First-principles data

compound; case; functional; remark; interatomic distance between bonded O and Ga atoms [angstrom]; O-In bond length (min) [angstrom]; longest O-In bond distance [angstrom]
amorphous InGaZnO4 with 6.9 OH per nm²; "surface O atom (bonded to Ga and 2 In; 3.2 Å below the adsorbate-free surface's top heavy atom) beside the adsorbed product of the step O-H* + O-ZnEt* → (O)2Zn* + C2H6 (earlier: ZnEt2 binds at O-H and loses Et as C2H6), coverage 0.86 per nm²"; r2SCAN+rVV10; "one small patch, and a learned potential made the glass; the surface is metastable, as it has a lower form; the product may have lower forms"; 1.87; 2.16; 2.36